DFT results

LAK run on Mg10Ba3Cs4P10 in Immm finished: ρ_calc = 3.38 g/cc, ΔE vs. competing phases = 37 meV/atom
r²SCAN run on TaPaBaO6 in F-43m finished: formation energy per atom = -3.44 eV atom⁻¹
r²SCAN run on Ni3Li5O8 in C2/m finished: maximum local moment m_max = 0.85 Bohr magnetons, magnetisation μ0M = 0.00 T, energy of the lowest non-ferromagnetic order relative to the ferromagnetic state = -1 meV per magnetic atom
GGA-PBE run on Re3P in Cmcm finished: ρ_calc = 17.35 g/cc, ΔE vs. competing phases = 149 meV/atom, energy of cohesion = 6.83 eV atom⁻¹, DOS at EF = 0.57 per eV per atom